Computed values

Formula, Symmetry, Functional, Energy offset between the first and second valence bands [eV]
RbGa3P6O20, C2221, r²SCAN, 0.00
C₉H₁₀Cl₂N₂, P1̄, r2SCAN+rVV10, 0.23
Ba2LuAg5S6, C2/m, r²SCAN, 0.33
BaSr2CaSe4, P2/m, r2SCAN+rVV10, 0.00
CaSn2Se3, P-3m1, r2SCAN+rVV10, 1.79
hungchaoite (MgB₄O₅(OH)₄·7H₂O), -, r2SCAN+rVV10, 0.00
PbBa₂As₂O₆, R3̄m, r²SCAN, 0.23
BaTlPSe₄, P2₁/m, r2SCAN+rVV10, 0.08
C₁₂H₁₉BO₄, P1̄, r2SCAN+rVV10, 0.35
AcCs₂IO₆, R3̄m, r²SCAN, 0.33
MgCa₂Li₄Si₂N₆, C2/m, r²SCAN, 0.18
ErZn3P3, P63/mmc, r²SCAN, 0.00